Calculated properties

When thermal ALD of Rh on Rh(111) from Rh(CH2CHCH2)3, then CH3CH2I, then H2 (doses: 10 Pa for 2 s then 100 Pa for 10 s then 100 Pa for 10 s, with 5 s purges) is calculated with a mean-field microkinetic model on RPBE//rev-vdW-DF2 (worse than guessing on published processes) (remark: this model missed its lab check; the model has no sink for the precursor's carbon, so any that stays limits growth; no growth of Rh; that may be false, as this functional puts deposition too far uphill), the net areal density of Rh atoms added per cycle at 100 °C is 0.00 atoms/nm², the net areal density of Rh atoms added per cycle at 200 °C is 0.00 atoms/nm², the net areal density of Rh atoms added per cycle at 300 °C is 0.00 atoms/nm² and the net areal density of Rh atoms added per cycle at 400 °C is 0.00 atoms/nm².